Calculated properties

UOs3B2 [P6/mmm, hexagonal], substitutional Ir impurity at the Os site, 16.7% Ir by DFT (PBEsol) → a-axis lattice constant 5.530 Å, lattice parameter c 2.938 Å, doped-site bond distance d_avg, averaged over the 4 nearest neighbours 2.176 Å, volume change per atom 0.135 %
cubic calcium difluoride, (311) surface plane, 8.2 Å film by HSE06 hybrid DFT → surface energy σ 1.02 J/m² [measured: CaF2 (Fm-3m): surface energy 0.45 J/m² (experimental)]
Ti3V2C5 [C2/m, monoclinic] by r2SCAN meta-GGA → average distance between V and its 6 nearest neighbours 2.114 Å
Co2Ga2Sn [P-3m1, trigonal] by MACE-MPA-0 (machine-learned potential) → VRH shear modulus G 54.49 GPa, Hill-averaged Young's modulus 141.1 GPa, elastic tensor component C11 185.6 GPa, elastic tensor component C12 74.32 GPa, elastic tensor component C13 68.37 GPa, elastic tensor component C33 243.6 GPa
MgMnCu2S4 [I-42m], (100) surface, 8.0 Å film by DFT (PBEsol) → maximum local spin moment 3.776 μB
MnCo2Ge [Fm-3m, cubic], substitutional Cd impurity at the Mn site, 1 in 8 by PBEsol+DMFT → largest long-lived d-shell local moment in the paramagnetic state 3.453 μB, maximum instantaneous local moment of a d shell 3.626 μB
CuInTe2 [I-42d], Cd substituting for Cu, 1 in 8 by HSE06 hybrid DFT → computed widest gap in the density of states around EF 0.879 eV, computed gap between the highest occupied and lowest unoccupied levels 0.000 eV [measured: undoped CuInTe2 (I-42d): band gap 0.96 eV (approximate)]
Sr2Pt2Al3 [C2/m, monoclinic] by r2SCAN meta-GGA → N(E) within ~0.4 eV of EF 0.397 states/eV per atom, VRH shear modulus G 40.69 GPa, Hill-averaged Young's modulus 103.4 GPa, VRH Poisson's ratio 0.271, longitudinal sound velocity vl (polycrystalline) 4.333 km s⁻¹, transverse sound velocity vt of the polycrystalline aggregate 2.429 km s⁻¹
Sc2CuAuGa2 [Pmc2_1, orthorhombic] by DFT-LDA → computed electronic band gap 0.00 eV
Li4Al2GaBSe8 [C2] by PET-OMat-S (machine-learned potential) → VRH shear modulus G 19.13 GPa, Hill-averaged Young's modulus 49.26 GPa, highest Γ-point phonon frequency of the simulation cell 533.5 cm^-1, ΔH_mix relative to Li2AlBSe4 (I-4) and Li2AlGaSe4 (I-4) 9.626 meV/atom, VRH Poisson's ratio 0.288, longitudinal sound velocity vl (polycrystalline) 4.175 km s⁻¹
NbMo4 [I4/m], (101) surface, 8.6 Å film by rev-vdW-DF2 → E_vac − EF 4.11 eV
Cd2SiF8 [C2/m, monoclinic] by r2SCAN meta-GGA (remark: doubtful) → harmonic mean of the directional hole effective masses 2.565 m_0
Zr7As4 [P-1, triclinic], substitutional Bi impurity at the As site (site 4 of 4), 1 in 16 by DFT-LDA (remark: doubtful: it includes the strain energy of another functional's geometry) → substitution energy E_sub 2.23 eV
NbCu2 [P6_3/mmc, hexagonal], neutral vacancy on the Cu sublattice (site 2 of 2), 36-atom cell, Cu-rich by HSE06 hybrid DFT (remark: doubtful: it includes the strain energy of another functional's geometry) → ΔEf 1.49 eV
TiCo [Pnma, orthorhombic] by MACE-MPA-0 (machine-learned potential) → cell volume per atom 13.3 Å3/atom
Zn3CoTe4O12 [P-1, triclinic] by HSE06 hybrid DFT → calculated density 6.487 g/cm3, mean nearest-neighbour distance 1.935 Å, a-axis lattice constant 5.396 Å, length of lattice vector b 6.003 Å, lattice parameter c 7.568 Å, average distance between Co and its 6 nearest neighbours 2.172 Å
CrAlSe3 [P2_1/m, monoclinic], two-dimensional (2D) nanosheet, 1 layer by revTPSS (remark: doubtful: it includes the strain energy of another functional's geometry) → formation energy -0.68 eV/atom
BaMn2PAs [I4mm, tetragonal], (100) surface plane, 5.7 Å film by DFT (PBEsol) → net magnetization 0.93 μB/atom
PdSeO3 (palladium(II) selenite), neutral vacancy on the Se sublattice in a sheet, 40-atom cell by AM05 → net spin magnetisation per cell 1.999 μB, maximum local spin moment 0.454 μB
Cu3AlS4 [I-42m, tetragonal] by vdW-DF3-opt2 → N(E) within ~0.4 eV of EF 0.604 states/eV per atom
WMoSi2 [P4mm, tetragonal], (110) surface plane, 8.9 Å film by HSEsol → computed electronic band gap 0.00 eV
GeSi5 [Pmn2_1, orthorhombic], (100) surface plane, 7.7 Å film, hydrogen-capped by MS0 → CBM depth below vacuum 3.23 eV
Hg2SnGeP4 [I-4] by MACE-MPA-0+D3(BJ) (machine-learned potential) → compression modulus 77 GPa
Be2Zn3SSe4 [I-4m2, tetragonal], (100) surface plane, 5.7 Å film by HSE06 hybrid DFT → computed electronic band gap 2.49 eV
HfPdSn [P6_3mc, hexagonal], neutral H interstitial, 36-atom cell by HSE12 → N(E) within ~0.4 eV of EF 0.149 states/eV per atom
La4Ag2O [I4/mmm, tetragonal], neutral vacancy on the La sublattice (next to 1 Ag and 1 O), 35-atom cell by r2SCAN meta-GGA → N(E) within ~0.4 eV of EF 0.857 states/eV per atom
HfNb7C6Si2 [P3m1], W substituting for Nb (site 5 of 7), 3.57% W by HISS (remark: doubtful: a reported test of magnetic order or of stability may not show what is said of it) → N(E) within ~0.4 eV of EF 0.296 states/eV per atom
NbSe2H [R3m] by rVV10 → elastic tensor component C44 12.29 GPa, VRH Poisson's ratio 0.257
CrRuFeGe [R3m, rhombohedral] by PBEsol+DMFT → largest long-lived d-shell local moment in the paramagnetic state 2.290 μB, maximum instantaneous local moment of a d shell 2.787 μB
Zr6FeZn [C2/m, monoclinic], neutral Zn-on-Zr antisite defect (13-fold site), 32-atom cell by r2SCAN meta-GGA → N(E) within ~0.4 eV of EF 1.007 states/eV per atom, spin polarization P close to the Fermi level -6.53 %, net spin magnetisation per cell 4.43 μB, maximum local spin moment 2.316 μB
antiperovskite Cr3PtN, substitutional Sn impurity at the Pt site, 25% Sn by DFT (PBEsol) (remark: not the ground state; doubtful) → N(E) within ~0.4 eV of EF 1.033 states/eV per atom
Hg2Zn2SeTe3 [P-4m2, tetragonal], substitutional As impurity at the Te site (next to 2 Hg and 2 Zn), 1 in 12 by r2SCAN+D4+SOC (remark: doubtful: it includes the strain energy of another functional's geometry) → substitution energy E_sub 0.78 eV